Simulation summary

monoclinic Pd<sub>5</sub>Pt<sub>2</sub> (C2/m, no. 12)
functional: r2SCAN
average net Bader charge per Pd atom: 0.07 e
average net Bader charge per Pt atom: -0.17 e